First-principles data

Y4NiPt3 (space group Pmm2) was studied in r2SCAN meta-GGA, where its interband part of Im ε(ω) at a photon energy of 0.5 eV equals 31, its interband part of Im ε(ω) at a photon energy of 0.75 eV equals 33, its interband part of Im ε(ω) at a photon energy of 1 eV equals 23, its interband part of Im ε(ω) at a photon energy of 1.25 eV equals 24, its interband part of Im ε(ω) at a photon energy of 1.5 eV equals 22 and its interband part of Im ε(ω) at a photon energy of 2 eV equals 13.
SrMg9Zn3 (space group C2/m) was studied in r2SCAN meta-GGA, where its interband part of Im ε(ω) at a photon energy of 3 eV equals 6.0 and its interband part of Im ε(ω) at a photon energy of 5 eV equals 1.4.
Within r2SCAN meta-GGA, Zr6MnTe2 (space group P-62m) is found to have an interband part of Im ε(ω) at a photon energy of 0.5 eV of 61, an interband part of Im ε(ω) at a photon energy of 0.75 eV of 47, an interband part of Im ε(ω) at a photon energy of 1 eV of 37, an interband part of Im ε(ω) at a photon energy of 1.25 eV of 34, an interband part of Im ε(ω) at a photon energy of 1.5 eV of 31 and an interband part of Im ε(ω) at a photon energy of 2 eV of 24.
Within r2SCAN meta-GGA, Y3Ni4Zn2 (space group C2/m) is found to have an interband part of Im ε(ω) at a photon energy of 3 eV of 12 and an interband part of Im ε(ω) at a photon energy of 5 eV of 4.5.